DFT results

hybrid DFT (HSE06) run on V_O near the m-ZrO2(001)/a-SiO2 interface, 0.6 Å from interface 2 in a-SiO2, coordinated by 1 Si and 1 Zr (remark: one site in one model; one charge is only metastable; this method missed its lab check) finished: trap energy above the monoclinic ZrO2 valence band, -1/-2 transition = 5.54 eV, (-1/-2) charge-state transition energy measured downward from the bottom of the monoclinic ZrO2 conduction band = -0.34 eV, (-1/-2) charge transition level above the VBM of amorphous SiO2 = 6.17 eV, separation between the amorphous SiO2 conduction-band edge and the -1/-2 trap level, EC − Et = 1.30 eV